Nb2V3Al in #166 / hybrid DFT (HSE06) / heat of formation: -0.18 eV/atom